Relaxed structures from a DFT study of Si on P's site at the Ga core of the perfect 60° dislocation in GaP (F-43m)

They can include metastable forms and reference structures, such as a clean host or a free molecule. Learned potentials proposed many of the starting structures, and made any amorphous part.

The defect in the dipole's cell (Ga288P287Si, net moment 0.1 μB), relaxed in r2SCAN:
576
Lattice="18.2202 -18.9769 -0.8794 21.7806 18.9769 0.4988 0 0 15.4207" pbc="T T T"
P 23.848 -0.414 -0.226
P 22.119 -3.56 -0.002
Ga 17.617 -2.764 -0.019
Ga 24.346 -2.762 0
P 20.067 -6.718 0.142
Ga 22.288 -5.93 0.123
P 15.463 -3.602 0.064
P 19.853 -16.209 0.191
Ga 15.505 -15.417 0.245
Ga 22.14 -15.41 0.19
P 22.298 -13.039 0.217
Ga 24.57 -12.275 0.235
Ga 17.867 -12.247 0.244
P 17.907 -9.885 0.244
P 24.62 -9.882 0.212
Ga 20.123 -9.085 0.202
P 26.889 -6.656 0.187
Ga 15.635 -5.951 0.199
Ga 29.146 -5.715 0.249
Si 29.182 -3.263 0.177
P 15.653 -13.057 0.303
Ga 26.873 -9.063 0.251
P 10.661 -0.659 0.254
Ga 13.526 -9.121 0.357
P 13.469 -6.792 0.357
Ga 11.184 -2.927 0.378
P 11.329 -9.898 0.482
Ga 31.576 -2.629 0.469
Ga 9.107 -6.132 0.587
P 38.894 -0.419 0.635
P 6.885 -6.785 0.693
P 9.096 -3.844 0.71
P 32.281 -0.312 0.705
Ga 34.563 0.428 0.666
Ga 4.983 -2.746 0.844
P 35.067 2.762 0.805
Ga 33.12 6.766 0.923
P 5.521 -0.427 1.035
Ga 7.866 0.306 1.045
Ga 1.171 0.422 1.01
Ga 30.904 3.808 0.964
P 30.895 6.105 1.023
P 8.488 2.635 1.108
P 28.748 2.999 1.121
Ga 28.668 9.878 1.123
Ga 10.911 3.329 1.233
P 10.881 5.78 1.212
Ga 26.499 6.805 1.198
P 13.133 9.086 1.234
P 26.462 9.13 1.217
P 24.335 5.953 1.309
Ga 13.127 6.667 1.283
P 19.875 9.081 1.331
Ga 15.386 9.883 1.304
Ga 22.089 9.888 1.307
P 22.148 12.25 1.336
P 15.451 12.273 1.31
Ga 24.363 13.067 1.297
P 15.622 2.731 1.412
Ga 17.838 3.546 1.441
Ga 24.462 3.603 1.368
P 17.694 5.917 1.361
Ga 19.912 6.715 1.357
Ga 17.719 13.039 1.352
P 17.92 15.408 1.412
P 24.537 15.424 1.377
Ga 20.201 16.214 1.42
P 13.86 -0.505 1.498
P 22.313 2.752 1.455
Ga 16.013 0.375 1.593
P 20.524 -0.419 1.678
P 27.131 -0.325 1.722
Ga 22.698 0.403 1.662
P 18.752 -3.569 1.93
Ga 20.945 -2.769 1.896
P 25.558 -3.502 1.987
Ga 14.345 -2.803 1.972
Ga 27.825 -2.655 2.021
Ga 29.065 0.851 1.953
Ga 18.785 -15.406 2.127
Ga 21.194 -12.243 2.145
P 21.243 -9.871 2.132
Ga 23.485 -9.084 2.128
P 16.744 -6.739 2.127
P 23.45 -6.703 2.066
Ga 18.937 -5.93 2.061
Ga 25.693 -5.887 2.082
P 16.541 -16.232 2.161
P 18.953 -13.041 2.165
Ga 14.598 -12.242 2.243
P 28 -9.912 2.196
Ga 16.81 -9.093 2.176
P 30.271 -6.628 2.208
P 14.614 -9.901 2.271
Ga 12.373 -6.032 2.3
P 12.253 -3.713 2.285
Ga 10.228 -9.161 2.431
Ga 32.551 -5.874 2.351
P 32.728 -3.486 2.395
P 10.203 -6.855 2.489
Ga 35.056 -2.758 2.469
Ga 5.845 -5.968 2.644
P 35.58 -0.418 2.582
Ga 37.859 0.4 2.573
P 5.933 -3.63 2.748
Ga 8.143 -2.969 2.675
Ga 31.366 0.682 2.658
Ga 34.098 3.639 2.75
P 34.175 5.969 2.831
P 2.208 -0.396 2.932
P 31.896 2.959 2.862
P 8.759 -0.703 2.998
Ga 4.498 0.416 2.961
P 5.01 2.754 2.996
Ga 7.362 3.481 3.03
P 7.466 5.876 3.049
Ga 29.803 6.834 2.973
P 29.774 9.143 3.03
Ga 27.65 3.758 3.067
P 27.608 6.071 3.109
Ga 9.751 6.637 3.119
Ga 12.015 9.933 3.147
P 12.171 2.619 3.199
P 14.304 5.89 3.233
Ga 23.228 6.74 3.241
P 16.52 9.082 3.24
P 23.185 9.095 3.228
Ga 25.379 9.911 3.16
P 25.415 12.253 3.209
Ga 12.622 0.254 3.317
P 25.562 2.819 3.308
Ga 14.409 3.502 3.3
P 21.037 5.923 3.29
Ga 16.542 6.701 3.275
Ga 18.758 9.872 3.259
P 18.826 12.242 3.276
Ga 21.065 13.045 3.273
P 21.264 15.409 3.338
Ga 23.509 16.241 3.319
P 19 2.751 3.393
Ga 21.189 3.561 3.368
P 17.19 -0.423 3.567
P 23.842 -0.411 3.635
Ga 19.368 0.396 3.568
Ga 25.97 0.495 3.591
Ga 17.616 -2.764 3.836
P 15.463 -3.602 3.919
P 22.108 -3.561 3.859
Ga 24.327 -2.759 3.858
P 19.854 -16.208 4.047
Ga 22.141 -15.408 4.046
P 20.066 -6.719 3.997
P 26.884 -6.644 4.04
Ga 22.287 -5.931 3.976
P 29.166 -3.293 4.05
Ga 15.501 -15.42 4.099
P 22.3 -13.036 4.073
Ga 24.574 -12.272 4.089
Ga 17.866 -12.249 4.099
P 17.906 -9.886 4.099
P 24.624 -9.876 4.067
Ga 20.123 -9.086 4.056
Ga 26.881 -9.064 4.104
Ga 15.635 -5.951 4.054
Ga 29.145 -5.752 4.103
P 10.661 -0.659 4.109
P 15.651 -13.059 4.158
Ga 13.526 -9.121 4.212
P 13.469 -6.793 4.212
Ga 11.185 -2.927 4.232
P 11.329 -9.898 4.337
Ga 31.618 -2.648 4.317
Ga 9.108 -6.132 4.442
P 6.885 -6.784 4.548
P 38.897 -0.418 4.492
Ga 34.556 0.418 4.517
P 9.096 -3.844 4.564
P 32.248 -0.317 4.554
Ga 4.984 -2.746 4.699
P 35.061 2.756 4.659
Ga 30.905 3.807 4.818
Ga 33.119 6.765 4.778
P 5.521 -0.427 4.891
Ga 7.865 0.306 4.901
Ga 1.173 0.423 4.866
P 30.894 6.104 4.878
P 8.488 2.635 4.963
P 28.747 3.001 4.974
Ga 28.668 9.878 4.979
Ga 10.911 3.328 5.088
P 10.881 5.779 5.067
Ga 13.128 6.662 5.141
Ga 26.498 6.805 5.053
P 13.137 9.08 5.092
P 26.462 9.131 5.072
Ga 24.459 3.607 5.228
P 17.694 5.916 5.216
P 24.334 5.957 5.167
Ga 19.912 6.715 5.213
P 19.875 9.081 5.186
Ga 15.389 9.881 5.16
Ga 22.09 9.888 5.162
P 22.148 12.25 5.191
P 15.454 12.272 5.163
Ga 17.723 13.037 5.208
Ga 24.363 13.067 5.152
P 24.538 15.424 5.232
P 15.622 2.731 5.267
P 22.311 2.754 5.312
Ga 17.837 3.546 5.296
P 17.927 15.406 5.269
Ga 20.206 16.214 5.277
P 13.86 -0.505 5.353
Ga 16.013 0.375 5.448
P 20.521 -0.419 5.536
Ga 22.693 0.405 5.521
P 27.155 -0.342 5.558
P 18.749 -3.569 5.788
P 25.573 -3.509 5.83
Ga 14.344 -2.803 5.827
Ga 20.94 -2.768 5.755
Ga 29.069 0.861 5.816
P 23.449 -6.703 5.921
Ga 18.936 -5.93 5.916
Ga 25.691 -5.893 5.944
Ga 27.839 -2.664 5.894
P 16.54 -16.232 6.016
Ga 18.785 -15.405 5.981
P 18.953 -13.04 6.02
Ga 21.194 -12.242 6
P 21.244 -9.871 5.987
Ga 16.809 -9.093 6.031
Ga 23.486 -9.085 5.984
P 16.744 -6.739 5.983
Ga 14.597 -12.242 6.098
P 14.614 -9.901 6.126
P 27.999 -9.912 6.052
P 30.27 -6.617 6.067
P 12.253 -3.713 6.14
Ga 12.373 -6.032 6.154
Ga 32.559 -5.885 6.206
Ga 10.228 -9.161 6.286
P 10.202 -6.855 6.344
P 32.719 -3.496 6.258
Ga 35.062 -2.756 6.32
P 35.573 -0.417 6.437
Ga 37.858 0.401 6.427
Ga 5.845 -5.968 6.499
Ga 8.144 -2.968 6.53
Ga 31.363 0.685 6.522
P 5.934 -3.63 6.603
Ga 34.098 3.639 6.605
P 31.897 2.96 6.716
P 34.175 5.969 6.686
P 2.209 -0.396 6.788
Ga 4.498 0.416 6.816
Ga 29.803 6.833 6.828
P 8.759 -0.703 6.853
P 5.011 2.754 6.851
Ga 7.363 3.481 6.885
Ga 27.65 3.757 6.924
P 7.466 5.877 6.904
P 29.773 9.142 6.885
P 27.608 6.07 6.964
Ga 9.752 6.635 6.974
Ga 12.013 9.928 6.996
Ga 25.379 9.911 7.015
P 12.172 2.618 7.054
P 14.305 5.887 7.09
P 21.037 5.924 7.145
Ga 16.543 6.7 7.131
Ga 23.227 6.742 7.097
P 16.522 9.081 7.095
P 23.185 9.096 7.083
Ga 18.76 9.87 7.115
P 18.828 12.241 7.132
P 25.416 12.253 7.064
Ga 21.067 13.045 7.129
Ga 12.623 0.253 7.173
P 18.999 2.751 7.248
P 25.569 2.803 7.157
Ga 14.41 3.5 7.156
Ga 21.187 3.561 7.224
P 21.267 15.408 7.195
Ga 23.511 16.241 7.175
P 17.188 -0.423 7.422
Ga 19.366 0.396 7.424
Ga 25.985 0.474 7.443
P 23.848 -0.414 7.486
P 22.118 -3.561 7.71
Ga 17.613 -2.764 7.692
Ga 24.341 -2.76 7.716
Ga 22.288 -5.931 7.833
P 15.461 -3.603 7.775
P 19.853 -16.208 7.902
Ga 22.141 -15.408 7.901
P 22.3 -13.036 7.928
Ga 24.573 -12.272 7.945
P 24.624 -9.876 7.923
Ga 20.123 -9.086 7.912
P 20.067 -6.719 7.852
P 26.882 -6.646 7.899
Ga 15.635 -5.951 7.909
P 29.168 -3.295 7.889
Ga 15.502 -15.42 7.955
P 15.651 -13.059 8.013
Ga 17.866 -12.249 7.954
P 17.906 -9.886 7.955
Ga 26.881 -9.068 7.962
Ga 29.141 -5.758 7.966
P 10.662 -0.66 7.964
Ga 13.526 -9.122 8.067
P 13.469 -6.793 8.067
Ga 11.185 -2.927 8.088
P 11.329 -9.898 8.192
Ga 31.623 -2.642 8.18
Ga 9.107 -6.132 8.297
P 38.893 -0.418 8.346
P 6.885 -6.785 8.403
P 9.096 -3.844 8.42
P 32.246 -0.314 8.414
Ga 34.556 0.42 8.376
P 35.06 2.756 8.515
Ga 4.985 -2.746 8.554
Ga 33.119 6.765 8.633
P 5.521 -0.427 8.746
Ga 1.172 0.423 8.721
Ga 30.905 3.807 8.674
P 30.895 6.104 8.733
Ga 7.866 0.306 8.756
P 8.489 2.635 8.818
P 28.747 3.003 8.832
Ga 28.668 9.878 8.834
Ga 10.911 3.328 8.943
P 10.881 5.78 8.923
Ga 26.498 6.804 8.909
P 13.136 9.085 8.944
P 26.462 9.13 8.927
P 24.335 5.952 9.019
Ga 13.128 6.663 8.994
P 19.876 9.08 9.042
Ga 15.391 9.879 9.015
Ga 22.09 9.888 9.018
P 22.15 12.249 9.047
P 15.455 12.27 9.02
Ga 24.365 13.067 9.007
P 15.622 2.729 9.123
Ga 24.463 3.601 9.078
P 17.695 5.916 9.071
Ga 19.912 6.714 9.068
Ga 17.724 13.036 9.062
P 17.922 15.405 9.123
P 24.54 15.423 9.087
Ga 20.205 16.214 9.13
P 13.86 -0.505 9.209
P 22.313 2.751 9.165
Ga 17.838 3.546 9.152
Ga 16.013 0.374 9.304
P 20.523 -0.419 9.388
P 27.156 -0.342 9.417
Ga 22.696 0.402 9.375
P 18.751 -3.569 9.64
Ga 20.942 -2.769 9.607
P 25.574 -3.509 9.687
Ga 14.344 -2.803 9.683
Ga 27.841 -2.664 9.747
Ga 29.068 0.864 9.673
Ga 18.784 -15.405 9.837
P 21.244 -9.871 9.842
Ga 23.486 -9.085 9.841
P 16.744 -6.739 9.838
P 23.449 -6.703 9.777
Ga 18.936 -5.93 9.771
Ga 25.691 -5.893 9.806
P 16.539 -16.232 9.871
P 18.953 -13.04 9.875
Ga 21.194 -12.243 9.856
P 27.999 -9.913 9.91
Ga 16.809 -9.093 9.886
P 30.269 -6.616 9.925
Ga 14.598 -12.242 9.954
P 14.614 -9.901 9.981
Ga 12.373 -6.032 10.01
P 12.252 -3.713 9.996
Ga 10.228 -9.161 10.141
Ga 32.559 -5.885 10.064
P 32.718 -3.497 10.117
P 10.202 -6.855 10.199
Ga 35.062 -2.756 10.177
P 35.571 -0.417 10.294
Ga 37.857 0.401 10.283
Ga 5.845 -5.968 10.354
Ga 8.144 -2.969 10.385
Ga 31.36 0.686 10.387
P 5.934 -3.631 10.458
Ga 34.099 3.639 10.462
P 34.175 5.969 10.541
P 2.209 -0.396 10.642
P 31.897 2.961 10.572
P 8.759 -0.703 10.708
Ga 4.498 0.416 10.671
P 5.011 2.754 10.706
Ga 7.363 3.481 10.74
Ga 29.803 6.834 10.684
P 29.774 9.143 10.74
Ga 27.652 3.758 10.783
P 7.466 5.877 10.76
P 27.608 6.07 10.82
Ga 9.752 6.634 10.83
P 12.171 2.618 10.909
P 14.306 5.886 10.942
P 23.186 9.094 10.938
Ga 12.013 9.929 10.852
Ga 25.379 9.911 10.87
P 25.415 12.252 10.92
Ga 12.622 0.253 11.028
P 25.568 2.809 11.01
Ga 14.41 3.499 11.01
P 21.038 5.922 11
Ga 16.543 6.699 10.986
Ga 23.229 6.739 10.951
P 16.522 9.08 10.951
Ga 18.76 9.87 10.969
P 18.829 12.24 10.987
Ga 21.067 13.045 10.983
P 21.269 15.408 11.047
Ga 23.512 16.241 11.028
P 19 2.75 11.103
Ga 21.19 3.56 11.079
P 17.19 -0.423 11.277
P 23.847 -0.414 11.338
Ga 19.369 0.395 11.279
Ga 25.981 0.485 11.303
Ga 17.616 -2.764 11.546
P 15.463 -3.602 11.63
P 22.113 -3.561 11.561
Ga 24.336 -2.762 11.577
P 20.066 -6.719 11.707
Ga 22.287 -5.93 11.69
P 29.157 -3.29 11.729
P 19.854 -16.208 11.757
Ga 15.501 -15.42 11.811
Ga 22.141 -15.409 11.756
P 22.3 -13.036 11.783
Ga 24.573 -12.272 11.801
Ga 17.866 -12.249 11.81
P 17.906 -9.886 11.81
P 24.624 -9.876 11.779
Ga 20.123 -9.086 11.767
Ga 26.88 -9.066 11.821
P 26.883 -6.645 11.757
Ga 15.635 -5.951 11.765
Ga 29.142 -5.751 11.828
P 10.661 -0.66 11.819
P 15.651 -13.059 11.868
Ga 13.526 -9.121 11.922
P 13.469 -6.792 11.922
Ga 11.184 -2.927 11.944
P 11.329 -9.898 12.047
Ga 31.617 -2.649 12.044
Ga 9.107 -6.132 12.152
P 38.897 -0.418 12.2
Ga 34.554 0.419 12.236
P 6.885 -6.785 12.259
P 9.096 -3.844 12.275
P 32.244 -0.317 12.273
Ga 4.984 -2.746 12.409
P 35.06 2.756 12.371
Ga 30.905 3.808 12.531
Ga 33.12 6.766 12.489
P 5.521 -0.427 12.601
Ga 7.865 0.305 12.611
Ga 1.173 0.423 12.575
P 30.895 6.105 12.588
P 8.488 2.634 12.673
P 28.751 2.997 12.687
Ga 28.668 9.878 12.689
Ga 10.91 3.328 12.798
P 10.881 5.778 12.778
Ga 13.129 6.66 12.846
Ga 26.499 6.805 12.765
P 13.138 9.077 12.795
P 26.462 9.13 12.783
Ga 24.464 3.6 12.935
P 17.695 5.916 12.927
P 24.336 5.951 12.875
Ga 19.912 6.714 12.923
P 19.875 9.081 12.897
Ga 15.389 9.88 12.869
Ga 22.09 9.887 12.873
P 22.149 12.249 12.902
P 15.455 12.27 12.876
Ga 17.724 13.036 12.916
Ga 24.363 13.067 12.863
P 24.538 15.424 12.943
P 15.622 2.73 12.978
P 22.313 2.751 13.02
Ga 17.838 3.546 13.007
P 17.93 15.405 12.974
Ga 20.208 16.214 12.983
P 13.86 -0.505 13.064
P 20.524 -0.42 13.243
Ga 16.014 0.375 13.159
Ga 22.699 0.402 13.229
P 27.145 -0.334 13.255
P 18.753 -3.569 13.496
P 25.574 -3.5 13.528
Ga 14.344 -2.803 13.538
Ga 20.945 -2.769 13.463
Ga 29.066 0.854 13.538
P 23.45 -6.702 13.632
Ga 18.937 -5.93 13.627
Ga 27.851 -2.643 13.626
P 16.541 -16.232 13.726
Ga 18.785 -15.406 13.691
P 18.953 -13.041 13.73
Ga 21.194 -12.243 13.711
P 21.243 -9.871 13.697
Ga 16.81 -9.093 13.742
Ga 23.485 -9.084 13.696
P 16.744 -6.739 13.693
Ga 25.692 -5.885 13.666
Ga 14.598 -12.242 13.809
P 14.614 -9.901 13.836
P 28 -9.914 13.765
P 30.271 -6.633 13.779
Ga 12.373 -6.032 13.865
Ga 32.552 -5.876 13.916
P 12.253 -3.713 13.851
Ga 10.228 -9.161 13.996
P 32.733 -3.49 13.978
Ga 35.06 -2.76 14.023
P 10.202 -6.855 14.054
P 35.579 -0.419 14.148
Ga 37.858 0.4 14.135
Ga 5.845 -5.968 14.21
Ga 8.143 -2.969 14.241
P 5.933 -3.63 14.313
Ga 31.364 0.682 14.252
Ga 34.099 3.64 14.318
P 31.897 2.961 14.427
P 34.175 5.97 14.396
P 2.208 -0.397 14.498
Ga 4.498 0.416 14.526
Ga 29.803 6.834 14.539
P 8.758 -0.703 14.563
P 5.01 2.753 14.561
Ga 7.362 3.48 14.595
Ga 27.652 3.756 14.635
P 7.466 5.876 14.615
P 29.774 9.143 14.595
P 27.608 6.069 14.675
Ga 9.751 6.636 14.685
Ga 12.015 9.929 14.699
Ga 25.379 9.911 14.726
P 12.171 2.618 14.765
P 14.304 5.889 14.799
Ga 16.542 6.701 14.841
Ga 23.228 6.74 14.806
P 16.52 9.082 14.806
P 23.185 9.094 14.793
Ga 18.758 9.871 14.824
P 18.826 12.242 14.843
P 25.415 12.253 14.775
Ga 21.065 13.045 14.839
Ga 12.622 0.254 14.883
P 25.568 2.806 14.868
Ga 14.41 3.502 14.866
Ga 21.19 3.561 14.933
P 21.037 5.923 14.855
P 21.265 15.408 14.904
Ga 23.509 16.241 14.884
P 19 2.75 14.958
P 17.191 -0.423 15.132
Ga 19.369 0.396 15.133
Ga 25.985 0.478 15.154
